{"compound": "OH/H-terminated Si(100)-(2×1) (one of each per dimer, all OH on the same side of the dimer row)", "system": "band of the Si-O stretch of O bonded to Hf and Si (mixed with the Hf-O stretch of O bonded to Hf and Si; one mode per cell) at the reacting site before the step O-H* + O-HfCl3* → (O)2HfCl2* + HCl (earlier: HfCl4 binds at O-H and loses Cl as HCl), slab model with a cell area of 1.2 nm²", "method": "PBEsol", "mean length of the bonds involved in the stretch [Å]": 1.664}